* c-silicon, Pt_Si–N_Si center, charge 0, spin 1/2, about C1 symmetry, nucleus: Si with 4 Si at 2.35 to 2.37 Å, 5.96 Å from the atom with the most spin: HSE06 hybrid DFT (remark: this charge is never the stable one; the isotropic part lacks core polarization) ²⁹Si principal hyperfine coupling constant (smallest in magnitude) -20.2 MHz, middle principal silicon-29 HFC value by magnitude -20.7 MHz, largest-magnitude principal value of the ²⁹Si hyperfine tensor -30.4 MHz
* an intermediate of the gas-phase ligand exchange Ta(CH3)3Cl2 + BH3 → TaH(CH3)3Cl + BH2Cl, singlet, with both the old and the new bonds: ωB97X-D3(BJ) entropy difference ΔS vs. free reactants (298 K, 1 bar) -171.5 J/(mol K), Ta–B distance for the extra bond between the two reactants 2.35 Å, Ta-B MBO (additional reactant–reactant bond) 0.42, Ta–H distance for the extra bond between the two reactants 2.03 Å, Ta-H MBO (additional reactant–reactant bond) 0.28, Hirshfeld fragment charge (first reactant) 0.08 e
* NH adsorbed on β-Si3N4(0001) with 6.0 NH2 and 6.0 NH per nm², coverage 0.67 per nm², reacted: N2H3 (with NH2 from the surface, on Si): RPBE-D3//r2SCAN+rVV10 (remark: not checked against measurements; other products may be lower) reactive adsorption energy from the gas (negative if exothermic) -2.52 eV
* SiH3SiHSiH3 adsorbed on Si-terminated NbSi2(10-12): rev-vdW-DF2 (remark: this method missed its lab check; some starts fell apart, so it may be short-lived) E_f (vs. SiH4(g), H2(g)) -1.65 eV
* CH2CHCH adsorbed on Mo(110) precovered with 9.1 O per nm², 1.75 nm² cell: RPBE//rev-vdW-DF2 (remark: the same calculation in rev-vdW-DF2 missed its lab check on clean surfaces) E_f (vs. CH4(g), H2(g)) 3.84 eV
* reaction Al(N(CH3)2)2(Me-amd)* → Al(N(CH3)2)(Me-amd)* + N(CH3)2* on Al-terminated θ-CuAl2(001), Me-amd: N,N'-dimethylacetamidinate: r2SCAN+rVV10//rev-vdW-DF2 (remark: this method puts whole depositions too far uphill) reaction energy with each species adsorbed separately 0.06 eV
* polar dissociation of an isolated GeHFCl2 molecule to GeHFCl⁺ and Cl⁻ by electron impact: B2GP-PLYP-D3(BJ)//ωB97X-D3(BJ) (remark: not checked against measurements) minimum energy thermochemically required for the reaction at 0 K 8.99 eV
* single W adatom on W(110) with 25% of the surface-layer atoms replaced by In: r2SCAN+rVV10 (remark: this method missed its lab check on metal adatoms; the added element's arrangement is assumed; one such structure, met by chance) adsorption energy from the isolated gas-phase atom, surface-incorporated or rearranged configuration -8.355 eV